We ran rev-vdW-DF2//r2SCAN+rVV10 on the etch step (*N)SiF3 + H(g) → *N• + SiHF3(g) (H• breaking the last Si-N back bond, from the Si side; once the site has reacted with 2 HF) on a-Si3N4 slab carrying 4.3 F and 4.3 NH per nm² of surface (Si centre, initial bonds to F/F/F/N of 1.57/1.58/1.58/1.67 Å, 1.67 Å bond ruptured, surface supercell of 1.16 nm²) (remark: r2SCAN+rVV10 missed its lab check on barriers; any barrier to the etchant's arrival is left out; its edge-sharing tetrahedra may be unusually reactive; no saddle was found; one patch of a glass that a learned potential made; one site of one small amorphous model; semilocal DFT tends to lower or remove radicals' barriers; the surface is metastable, as it has a lower form) and found that its ΔE‡ relative to the adsorbed reactants is 0.91 eV and its overall reaction barrier, taken as the greatest climb from any state to a later one on the energy profile including desorption is 0.91 eV. When the etch step (*O)3Si(OH) + HF(g) + NH3(g) → (*O)2SiF(OH) + *OH + NH3(g) (HF breaking the Si-O back bond, with NH3 as the proton's relay) on α-cristobalite SiO2(101) with 4.9 single silanols per nm² (1.63 nm² cell) is calculated with ωB97M-V//r2SCAN+rVV10 with a CCSD(T) cluster correction (remark: r2SCAN+rVV10 missed its lab check on barriers; a barrierless path may exist; a higher saddle may lie on the way; other bonds change too; the saddle covers only a later part of the step), the intrinsic barrier from the adsorbed state is 1.00 eV. We ran rev-vdW-DF2//r2SCAN+rVV10 on the etch step (*Ge)2(*GeI)GeI + H2O(g) → (*Ge)2(*GeI)Ge(OH) + HI(g) (H2O replacing I) on (100) germanium with a 2×1 dimer reconstruction and every dimer atom singly I-terminated (simulation cell of 1.28 nm²) (remark: r2SCAN+rVV10 missed its lab check on barriers) and found that its ΔE‡ relative to the adsorbed reactants is 1.01 eV, its ΔETS vs. isolated reactants is 0.75 eV, its reverse barrier from the adsorbed products is 0.33 eV and its overall reaction barrier, taken as the greatest climb from any state to a later one on the energy profile including desorption is 1.03 eV.